DFT results

With PBE+D3(BJ), we obtain for rhombohedral SbI3 [R-3] (+1% biaxial strain in the (0001) plane) an a-axis length of 7.467 Å, a c-axis lattice parameter of 20.36 Å, a crystal density of 5.093 g/cm3, a mean nearest-neighbour distance of 3.019 Å, a minimum distance from I to its nearest neighbors of 3.019 Å and a longest center-to-vertex distance in the I coordination polyhedron of 3.060 Å. As measured, unstrained SbI3 (hexagonal, R-3) has a density of 4.917 g/cm³ (290 K). As measured, unstrained SbI3 (trigonal (red), AsI3 type, R-3) has a = 7.485, c = 20.93 Å (298 K, X-ray powder diffraction). Calculations on SmYO2F2 [R3m] with SevenNet-0 (machine-learned potential) (remark: without LO-TO splitting) yield a top zone-centre optical mode of 444 cm-1. With GGA-PBEsol, we obtain for CoPt3Ni2Cu6 [Pmm2] a theoretical E_gap of 0.00 eV. Calculations on In5PAs2Sb2 [Cm] (-3.6% biaxial strain in the (010) plane) with GGA-PBEsol yield a cell volume per atom of 28.7 Å³ per atom. Calculations on CdInGaTe4 [P222] with PBEsol+D3(BJ) yield a ΔEf of -0.22 eV atom⁻¹. With r²SCAN, we obtain for the potassium iron oxide K6FeO4 [P6_3mc] a net magnetic moment μ of 0.43 μB per atom. With optB88-vdW, we obtain for a 2D sheet of Mo2W2S5Se3 a theoretical E_gap of 1.61 eV. Calculations on Sn2GeTe3 [P-3m1] (+0.8% biaxial strain in the (10-10) plane) with GGA-PBEsol yield an E_strained − E_unstrained of 0.930 meV per atom and an average of the two in-plane principal stresses (tension taken as positive) of 0.712 GPa.